DFT results

| Compound | Space group | Case | measured | Theory | Result |
|---|---|---|---|---|---|
| Co2P | Fm-3m, cubic | - | Co2P (Pnma): density 7.546 g/cm³ (x-ray) | DFT-PBE | ρ_calc 7.154 g/cm³; average nearest-neighbor distance 2.239 Å; unit-cell parameter a 5.170 Å; average distance from the Co site to its 4 nearest neighbors 2.239 Å |
| InAl2Sb3 | P3m1, trigonal | external pressure of 3 GPa | - | DFT-PBEsol | unit-cell parameter a 4.365 Å; lattice parameter c 10.69 Å; ρ_calc 5.027 g/cm³; average nearest-neighbor distance 2.645 Å; shortest In nearest-neighbour distance 2.726 Å; longest center-to-vertex distance in the In coordination polyhedron 2.763 Å |